First-principles data

Within r2SCAN, an O atom (bonded to 3 Ga; 3.95 Å from the defect) at an O vacancy (charge +2; the missing O was bonded to 2 Ga and 2 Zn; nearest metals Ga at 2.2 Å, Ga at 2.4 Å, Zn at 2.5 Å, Zn at 2.7 Å and Ga at 3.0 Å) in amorphous oxide of Ga and Zn in the atomic ratio 5:1 (remark: not checked against measurements; a learned potential made the glass; includes a lasting rearrangement of the glass; without the cell's charged background, about 0.2 eV higher per unit of positive charge; with the core hole its sign may differ) is found to have an initial-state O 1s binding-energy shift (relative to its element's mean in the defect-free film) of 0.43 eV and an initial-state O 1s binding-energy shift (relative to the same atom without the defect) of 0.31 eV. Within HSE06 ΔSCF on r2SCAN geometries, a vacancy on the zinc sublattice neighboring a silicon dopant on a zinc site in B4 zinc oxide (charge 0, atom: O with 1 Si at 1.67 Å and 3 Zn at 2.10 to 2.19 Å, 1.7 Å from the defect) (remark: such values missed their lab check) is found to have a core-level O 1s binding-energy shift (relative to the perfect crystal) of 1.44 eV. Within transition-state theory on r2SCAN-D4//PBE0-D3(BJ), the gas-phase reaction BiH2(CF3) → BiH + CHF3 (remark: not checked against measurements; the products need a change of spin) is found to have a log10 of the high-pressure rate constant in s⁻¹ (200 °C) of -4.1, a log10 of the high-pressure rate constant in s⁻¹ (300 °C) of -1.1 and a log10 of the high-pressure rate constant in s⁻¹ (400 °C) of 1.1. aqueous Zr(OH)3-OZr(OH)3 (before any attack on the bond shown by the dash) was studied in ωB97M-V/SMD//B3LYP-D4, where its Zr-O Wiberg bond order (bond to the leaving group) equals 0.93, its intrinsic atomic orbital charge on the central Zr equals 1.84 e, its intrinsic atomic orbital charge on the leaving O equals -0.84 e, its HOMO energy equals -10.892 eV and its LUMO energy (may be a diffuse state) equals 0.507 eV. Within ωB97M-V/C-PCM//B3LYP-D4, the aqueous cleavage of the Ge-N bond of Ge(OH)3-NHGeH3 (a cluster model of germanium oxynitride) by HF2⁻ (3 added explicit waters, c(etchant) = 1 mol/L, associative path instead of the lowest path located) (remark: this method missed its lab check) is found to have a Gibbs energy barrier at 25 °C (largest rise from the reactants or any minimum reached first) of 34.7 kJ/mol. Interstitial titanium (Tiᵢ) diffusion in ZB gallium arsenide (path: the lowest for long-range travel, charge +1) was studied in PBEsol (remark: the same calculation in r2SCAN missed its lab check), where its isotropic principal value of the saddle's elastic dipole less the ground state's orientation average (positive if it expands the crystal) equals 6.1 eV. Interstitial nitrogen neighboring a fluorine dopant on an oxygen site in m-hafnium oxide (charge 0, on the O site with 3 Hf at 2.04 to 2.14 Å, atom: O with 1 N at 1.51 Å and 3 Hf at 2.11 to 2.70 Å, part of the defect) was studied in r2SCAN, where its Bader charge of O (ground state) equals -0.87 e. Within harmonic transition-state theory on RPBE//rev-vdW-DF2, SiHCH₃* dissociation to SiCH₃* + H* at the (111) surface of copper is found to have a log10 of the forward rate constant in s⁻¹ (200 °C) of 11.6, a log10 of the forward rate constant in s⁻¹ (300 °C) of 11.9, a log10 of the forward rate constant in s⁻¹ (400 °C) of 12.1 and a log10 of the backward rate constant in s⁻¹ (300 °C, per site at unit coverages) of 10.8. Within r2SCAN, an O atom (bonded to 1 In and 3 Zn; to 2 In and 2 Zn without the defect; 3.64 Å from the defect) at interstitial H (charge -1; as a hydroxyl; nearest metals Zn at 2.4 Å, Zn at 2.5 Å, Zn at 2.6 Å, Ga at 2.6 Å and Zn at 3.0 Å) in amorphous phase of In-Ga-Zn-O with 1:3:6 cation stoichiometry (remark: not checked against measurements; a learned potential made the glass; metals trap two of the electrons, and in HSE06 such forms are almost never as stable as charge +1; includes a lasting rearrangement of the glass; without the cell's charged background, about 0.2 eV higher per unit of positive charge; with the core hole its sign may differ) is found to have an initial-state O 1s binding-energy shift (relative to its element's mean in the defect-free film) of -0.36 eV and an initial-state O 1s binding-energy shift (relative to the same atom without the defect) of -0.19 eV. Within HISS, an arsenic dopant on a gallium site in alpha-gallium nitride (μ_tot(q = +2) = 0 μB, μ_tot(q = +1) = 1 μB) (remark: one charge is never the lowest (negative U); such values missed their lab check) is found to have a relaxation energy (charge +2, from the geometry of charge +1) of 1.93 eV, a Huang Rhys factor (charge +2, from the geometry of charge +1) of 28, an effective phonon energy (charge +2, along the +2/+1 configuration coordinate) of 67 meV, an effective phonon energy (charge +1, along the +2/+1 configuration coordinate) of 41 meV and an emission width at 0 K (hole capture at charge +1) of 0.69 eV. Within HSE06, Fe on Hf's site in HfZrO4 (Pc) (an ordered alloy, in its lowest form at each charge) (remark: the supercell may bias an open shell's anisotropy; not checked against measurements) is found to have a slope of the formation energy with tensile biaxial strain in the (001) plane (charge -1, Fermi level at the valence band top) of 22 meV/% and a slope of the formation energy with tensile strain under uniaxial stress along [100] (charge -1, Fermi level at the valence band top) of 14 meV/%. the gas-phase dissociation Nb(O)Me⁻ → NbMe⁻ + O was studied in ωB97M-V//ωB97X-D3(BJ) (remark: not checked against measurements; a ground state's spin is unsure), where its dissociation energy at 0 K equals 7.79 eV. scission of surface-bound Ni(C₂H₄)Cl into surface-bound NiCl and C₂H₄ on the Al/Ni termination of NiAl(110) was studied in harmonic transition-state theory on RPBE//rev-vdW-DF2 (remark: only an estimate, as no saddle converged), where its log10 of the forward rate constant in s⁻¹ (200 °C) equals 4.5, its log10 of the forward rate constant in s⁻¹ (300 °C) equals 6.1, its log10 of the forward rate constant in s⁻¹ (400 °C) equals 7.2 and its log10 of the backward rate constant in s⁻¹ (300 °C, per site at unit coverages) equals 13.1. Within PBEsol, the band of the Si-O stretch of OH bonded to Si (mixed with the motion of the slab's own bonds; bend of OH bonded to Si; the higher in wavenumber of 2 such; one mode per cell) at the reacting site before the step O-MoCl4* + H2O → O-MoCl3(OH)* + HCl (earlier: MoCl5 binds at O-H and loses Cl as HCl) on low-cristobalite SiO₂(101) (single-silanol coverage: 4.9 nm⁻²) (in-plane cell area of 1.6 nm²) (remark: not checked against measurements) is found to have an infrared intensity (per cell, field normal to the surface) of 9.0 km/mol. [Ce(SO₄)₂(H₂O)₅] (solvent: water) (distorted capped square antiprismatic, singlet, ligand bound by 4 sulfuryl O; ligand, in any protonation state: sulfate) was studied in ωB97M-V/SMD//B3LYP-D4 with no outer waters, where its lowest Wiberg bond order from Ce to the ligand's sulfuryl O equals 0.58, its highest Wiberg bond order from Ce to the ligand's sulfuryl O equals 0.65, its lowest Wiberg bond order from Ce to water equals 0.35 and its highest Wiberg bond order from Ce to water equals 0.38. Within PBEsol, w-AlN:Gd with Gd at 41.7% of cation sites (σ = 0, monodomain, single SQS configuration, Al₂₈Gd₂₀N₄₈) (remark: not checked against measurements) is found to have an elastic constant C11 of 210 GPa, an elastic constant C12 of 115 GPa, an elastic constant C13 of 116 GPa, an elastic constant C33 of 195 GPa and an elastic constant C44 of 58 GPa. Within ωB97M-V/SMD//B3LYP-D4 with no outer waters, [GaF₃(H₂O)₃] (solvent: water) (octahedral structure, 2S + 1 = 1) is found to have an intrinsic atomic orbital charge on Ga of 1.41 e, a mean intrinsic atomic orbital charge per F ligand of -0.67 e, a mean intrinsic atomic orbital charge per water ligand of 0.20 e and an intrinsic atomic orbital charge on the most positive H of 0.443 e. Within LDA, a rutile cell of 8 TiO₂ formula units with 2 Ti replaced with Ca and 2 O atoms removed (lowest arrangement found, stress-free, space group Amm2, the ideal rutile cell's axes a ≤ b) (remark: the same calculation in r2SCAN+rVV10 missed its lab check; the rutile cell is probably only metastable; the rutile cell is partly reconstructed; its symmetry isn't settled; undoped rutile TiO2 comes out much too soft) is found to have a soft-mode frequency along a of 257 cm-1, a soft-mode frequency along b of 257 cm-1, a soft-mode frequency along c of 147 cm-1, a soft-mode share of the ionic permittivity along a of 0.21, a soft-mode share of the ionic permittivity along b of 0.21 and a soft-mode share of the ionic permittivity along c of 0.28. Within r2SCAN ΔSCF, the metal atom (of those within 4 Å) whose 1s level changes most at an O vacancy (charge +2) in amorphous phase of In-Ga-Zn-O with 3:2:1 cation stoichiometry (remark: not checked against measurements; a learned potential made the glass) is found to have a scatter (1σ) of the core-level In 3d binding-energy shift (over 4 sites where that is In) of 0.21 eV. Within rev-vdW-DF2//r2SCAN+rVV10, CH₄ on fluorinated anatase TiO₂(101), 5.2 terminal + 5.2 bridging F per nm² (not dissociated, surface concentration 0.86E14 cm-2) (remark: not checked against measurements) is found to have an adsorption energy (negative if bound) of -0.10 eV. Within ωB97X-D3(BJ), the transition state of the gas-phase protolysis Pt(CH3)2(cod) + HI → Pt(CH3)(cod)I + CH4 (singlet path; cod: 1,5-cyclooctadiene) is found to have a Pt-C distance (breaking bond) of 2.18 Å, a Pt-C Mayer bond order (breaking bond) of 0.64, a H-I distance (breaking bond) of 1.95 Å, a H-I Mayer bond order (breaking bond) of 0.52, a Pt-I distance (forming bond) of 3.36 Å and a Pt-I Mayer bond order (forming bond) of 0.18. W on In's site next to interstitial F in InGaZnO4 (P2/m) (with its cations ordered, in its lowest form at each charge) was studied in HSE06 (remark: not checked against measurements), where its transition level above valence band (+2/+1) equals 2.36 eV, its pressure coefficient of the transition level's height above the valence band (+2/+1) equals -25 meV/GPa and its pressure coefficient of the transition level's depth below the conduction band (+2/+1) equals 48 meV/GPa. Within binary-encounter-Bethe (BEB) theory on Hartree-Fock orbitals with an ωB97M-V threshold, gaseous NF2Br (name: bromodifluoroamine) (remark: not checked against measurements) is found to have an electron-impact ionization rate coefficient (Maxwellian electrons, kT = 2 eV) of 8.2e-17 m³/s, an electron-impact ionization rate coefficient (Maxwellian electrons, kT = 3 eV) of 8.4e-16 m³/s, an electron-impact ionization rate coefficient (Maxwellian electrons, kT = 5 eV) of 6.4e-15 m³/s and an electron-impact ionization rate coefficient (Maxwellian electrons, kT = 10 eV) of 3.8e-14 m³/s. The etch step *WF3 + *F → WF4(g) (the W is an adatom, and takes F from the terrace) on (110) surface of tungsten carrying 8.0 F per nm² on the terrace (surface area of 1.13 nm² per cell) was studied in rev-vdW-DF2//r2SCAN+rVV10 (remark: not checked against measurements; a higher saddle may lie on the way; a structure isn't fully relaxed), where its overall barrier (largest rise from any state to a later one, desorption included) equals 4.06 eV.